Compound  Symmetry  System  Theory  Remark  Result
KLaNb2O6  P4/mmm  +0.5% biaxial strain in the (100) plane  DFT (PBE)  -  electronic density of states near the Fermi level (within about 0.2 eV) 0.297 states/eV per atom; strain energy per atom 0.691 meV/atom; mean in-plane stress σ∥ (positive = tensile) 1.855 GPa
TaW4CN4  P-6m2  biaxially strained by +3% in the (0001) plane, cell otherwise fixed  r2SCAN meta-GGA  doubtful: the k-mesh, or the interpolation on it, may be too coarse  electronic density of states near the Fermi level (within about 0.2 eV) 0.411 states/eV per atom
Pt4Zn3Sn3  P2/m  -  SCAN  -  electronic density of states near the Fermi level (within about 0.2 eV) 0.240 states/eV per atom
CdSiSeTe2  -  sheet  PBE+SOC  doubtful  electronic density of states near the Fermi level (within about 0.2 eV) 0.391 states/eV per atom